DFT results

crystal, space group, system, functional, result, measured
monoclinic ordered Ge₁.₅Si₁.₅N₄, "Cc, #9", +2% biaxial (100) strain at constant perpendicular cell length, HSE06@PBE, calculated band gap 4.20 eV, -
tetragonal NaPAsI, "P4mm, #99", -, DFT (PBEsol), mean electron mass 0.27 electron masses, -
CrB-type NdGa, -, (010) plane strained biaxially by +2%, PET-OMat-S (machine-learned potential), "energy relative to the unstrained cell 4.600 meV/atom; mean in-plane stress, positive in tension 1.423 GPa", -
wurtzite MgTe, "P6₃mc, #186", -, DFT (PBEsol), density 3.782 g/cm³; mean distance to the nearest neighbour 2.786 Å; lattice constant a 4.559 Å; lattice constant c 7.411 Å; mean distance from the Mg site to its 4 nearest neighbours 2.788 Å, "density = 3.85 g/cm³ (wurtzite), a = 4.54, c = 7.39 Å (wurtzite, 298 K)"